{"compound": "bare Mo(110)", "system": "surface Mo atom (bonded to 10 Mo, and to 3 C of the adsorbate; 0.2 Å above the adsorbate-free surface's top heavy atom) beside the adsorbed product of the step Pt(MeCp)Me3 → Pt(MeCp)Me2* + Me*, coverage 0.89 per nm²", "method": "r2SCAN ΔSCF on r2SCAN+rVV10 geometries", "remark": "its lab check passed, but had no case like this; the product may have lower forms", "Mo 3d5/2 core-electron binding energy (CEBE) from E_F on a scale anchored to one measured line [eV]": 227.87, "Mo 3d5/2 core-level shift with respect to the substrate line [eV]": -0.03, "Mo 3d5/2 BE shift from the substrate line (initial-state part only) [eV]": 0.04, "final-state contribution to the Mo 3d5/2 core-level shift relative to the substrate peak [eV]": -0.07}